trigonal ScInYN3 in P-3m1, no. 164 (+1.5% biaxial strain in the (0001) plane) was studied in DFT (PBE), where its strain component in the direction normal to (0001) equals -0.744 %. rhombohedral AlGaF6 in R-3, no. 148 (+2.25% biaxial strain in the (0001) plane) was studied in DFT (PBE), where its strain component in the direction normal to (0001) equals -0.905 %. Within DFT (PBEsol), rhombohedral In2CS in R3m, no. 160 (+2% biaxial strain in the (0001) plane) is found to have a strain component in the direction normal to (0001) of -1.067 %. rhombohedral AgCrS2 in R3m, no. 160 (-4.5% biaxial strain in the (0001) plane) was studied in DFT (PBEsol), where its strain component in the direction normal to (0001) equals 3.724 %. Within DFT (PBEsol), NaLiNb2O6 in R3 (+1.2% biaxial strain in the (0001) plane) is found to have a strain component in the direction normal to (0001) of -0.683 %. hexagonal Ta2NbN3 in P-62m, no. 189 (-0.5% biaxial strain in the (0001) plane) was studied in DFT (PBE), where its strain component in the direction normal to (0001) equals 0.176 %. trigonal Ta2NbTiN4 in P3m1, no. 156 (-0.5% biaxial strain in the (0001) plane) was studied in DFT (PBEsol), where its strain component in the direction normal to (0001) equals 0.265 %. h-BN in P63/mmc (-1.5% biaxial strain in the (0001) plane) was studied in r2SCAN+rVV10, where its strain component in the direction normal to (0001) equals -0.331 %. CrSSe in P3m1 (-3% biaxial strain in the (0001) plane) was studied in rev-vdW-DF2, where its strain component in the direction normal to (0001) equals 3.506 %. Within rev-vdW-DF2, α-MoTe2 (+3% biaxial strain in the (0001) plane) is found to have a strain component in the direction normal to (0001) of -1.521 %. Within DFT (PBEsol), MnFeTe2 in P-3m1 (-0.5% biaxial strain in the (0001) plane) is found to have a strain component in the direction normal to (0001) of 0.397 %. hexagonal WSeTe in P-6m2, no. 187 (-1.5% biaxial strain in the (0001) plane) was studied in PBE+D3(BJ), where its strain component in the direction normal to (0001) equals 0.635 %. Within DFT (PBE), rhombohedral In3Al2As2Sb3 in R3m, no. 160 (+2% biaxial strain in the (0001) plane) is found to have a strain component in the direction normal to (0001) of -1.064 %. Within rev-vdW-DF2, rhombohedral MgSnO3 in R3m, no. 160 (-2% biaxial strain in the (0001) plane) is found to have a strain component in the direction normal to (0001) of 2.192 %. alpha-Al2S3 in P61, no. 169 (+1% biaxial strain in the (0001) plane) was studied in DFT (PBE), where its strain component in the direction normal to (0001) equals -0.628 %. trigonal GaAl in P-3m1, no. 164 (+3.6% biaxial strain in the (0001) plane) was studied in DFT (PBE) (remark: doubtful), where its strain component in the direction normal to (0001) equals -4.573 %. trigonal Co2Pd in P-3m1, no. 164 (-1.5% biaxial strain in the (0001) plane) was studied in DFT (LDA), where its strain component in the direction normal to (0001) equals 1.015 %. hexagonal Ti3Co3Ge2Si in P-62m, no. 189 (-3% biaxial strain in the (0001) plane) was studied in DFT (PBEsol), where its strain component in the direction normal to (0001) equals 3.033 %. Within DFT (PBEsol), trigonal CdHgS2 in P3m1, no. 156 (+0.75% biaxial strain in the (0001) plane) is found to have a strain component in the direction normal to (0001) of -0.705 %. Within DFT (r2SCAN), Mo3AlC2 MAX phase (+1.2% biaxial strain in the (0001) plane) is found to have a strain component in the direction normal to (0001) of -0.986 %. hexagonal Ba2H3NO6 in P-62m, no. 189 (+3.6% biaxial strain in the (0001) plane) was studied in DFT (PBEsol), where its strain component in the direction normal to (0001) equals -2.084 %. Within DFT (PBEsol), hexagonal ThGa2 in P6/mmm, no. 191 (-1.5% biaxial strain in the (0001) plane) is found to have a strain component in the direction normal to (0001) of 1.544 %. rhombohedral GaAlAsSb in R3m, no. 160 (+2% biaxial strain in the (0001) plane) was studied in DFT (PBE), where its strain component in the direction normal to (0001) equals -0.903 %. WTiCN in P-3m1 (+0.75% biaxial strain in the (0001) plane) was studied in DFT (PBEsol), where its strain component in the direction normal to (0001) equals -0.545 %. Within DFT (PBE), beta-Si3N4 in P63/m (-0.75% biaxial strain in the (0001) plane) is found to have a strain component in the direction normal to (0001) of 0.317 %. Within DFT (PBEsol), nitratine (NaNO3) (-0.75% biaxial strain in the (0001) plane) is found to have a strain component in the direction normal to (0001) of 0.912 %. rhombohedral Hf2Mo3C5 in R-3m, no. 166 (+3% biaxial strain in the (0001) plane) was studied in DFT (PBEsol), where its strain component in the direction normal to (0001) equals -3.318 %. Within PBE+D3(BJ), trigonal NbMoS2Se2 in P3m1, no. 156 (-3.6% biaxial strain in the (0001) plane) is found to have a strain component in the direction normal to (0001) of 1.400 %. Within DFT (PBE), trigonal Zn2SSe in P3m1, no. 156 (+2% biaxial strain in the (0001) plane) is found to have a strain component in the direction normal to (0001) of -1.141 %. Within PBE+D3(BJ), W2S3Se in P-3m1 (+1.2% biaxial strain in the (0001) plane) is found to have a strain component in the direction normal to (0001) of -0.400 %. Ta2Nb3N5 in P-6m2 (-1.5% biaxial strain in the (0001) plane) was studied in DFT (PBE), where its strain component in the direction normal to (0001) equals 0.547 %. 2H-WSe2 (+2.4% biaxial strain in the (0001) plane) was studied in PBE+D3(BJ), where its strain component in the direction normal to (0001) equals -0.890 %.